Calculated properties

## Y$_{4}$SbAsTe$_{2}$ (P2/m, #10)
r²SCAN+rVV10 results
single-crystal elastic constant C44: 59.1 GPa
single-crystal elastic constant C55: 58.0 GPa
single-crystal elastic constant C66: 44.7 GPa
single-crystal elastic constant C15: -22.0 GPa
single-crystal elastic constant C25: 22.1 GPa
single-crystal elastic constant C35: -0.3 GPa

## InAuAg$_{4}$ (C2/m, #12)
r²SCAN results
single-crystal elastic constant C46: 1.5 GPa

## MnZnO$_{2}$ (I-42d, #122)
r²SCAN+U results
single-crystal elastic constant C11: 159 GPa
single-crystal elastic constant C12: 125 GPa
single-crystal elastic constant C13: 122 GPa
single-crystal elastic constant C33: 148 GPa
single-crystal elastic constant C44: 51.3 GPa
single-crystal elastic constant C66: 49.0 GPa

## RhScCa (P4/nmm, #129)
r²SCAN results
single-crystal elastic constant C11: 84.6 GPa
single-crystal elastic constant C12: 49.6 GPa
single-crystal elastic constant C13: 42.9 GPa
single-crystal elastic constant C33: 73.5 GPa
single-crystal elastic constant C44: 21.1 GPa
single-crystal elastic constant C66: 42.7 GPa